Calculated properties

Within HSE06, a V_Co^0 center in CoRhSi2Sr (I-4m2, no. 119) (25-atom cell, from the pure elements) (remark: doubtful: it includes the strain energy of another functional's geometry) is found to have an energy of formation of 1.5 eV.
Within PET-MAD-S 1.6 (machine-learned potential), As4Ga8N3Sb (P3m1, no. 156) is found to have a Hill shear modulus of 37.02 GPa, a modulus of elasticity (Hill average) of 96.56 GPa, an elastic stiffness c11 of 122.2 GPa, an elastic stiffness c12 of 63.07 GPa, an elastic stiffness c13 of 48.19 GPa and an elastic stiffness c33 of 181.4 GPa.
An O_N center (site 2 of 4) in Mo3N4Ta2W (P4mm, no. 99) (1 in 16) was studied in PBEsol, where its substitution energy equals -0.6 eV.
Within r2SCAN, an Au_Pt center (next to 12 Pt) in PdPt7 (Fm-3m, no. 225) (1 in 28) is found to have an electronic density of states near the Fermi level (within about 0.4 eV) of 1.479 states/eV per atom.
A Ca_i^0 center in Ca3In12Mg (P4/mmm, no. 123) (32-atom cell) was studied in r2SCAN+SOC, where its electronic density of states near the Fermi level (within about 0.4 eV) equals 0.428 states/eV per atom.
Within r2SCAN, the (010) surface of Ca3Pt4Ga2 (C2/m) (8.5 Å film) is found to have a work function of 3.7 eV.
The (11-20) facet of CuSiSr2 (R3m, no. 160) (10.4 Å film) was studied in HSE06, where its work function equals 2.8 eV.
An Ag_Mg center in B4 magnesium selenide (1 in 24) was studied in PBEsol+D3(BJ), where its total spin moment ms of the cell equals 0.998 Bohr magnetons and its largest on-site spin moment equals 0.216 Bohr magnetons.
Within r2SCAN, a Cu_In center in corundum-type indium sesquioxide (6.25% Cu) is found to have a total spin moment ms of the cell of 2 Bohr magnetons and a largest on-site spin moment of 0.995 Bohr magnetons.
Within GAM, the (101) facet of N2OZr2 (I4/mmm, no. 139) (11.3 Å film) is found to have a valence band maximum below the vacuum level of 4.9 eV.
Within PBEsol, the (001) facet of Br2LiRb (P4/nmm, no. 129) (9.6 Å film) is found to have a valence band maximum below the vacuum level of 5.8 eV.
A V_Se^0 center (site 3 of 5) in Pt2SSe5Sn (P3m1, no. 156) (36-atom cell, from the pure elements) was studied in MACE-MPA-0+D3(BJ) (machine-learned potential), where its energy of formation equals 1.5 eV.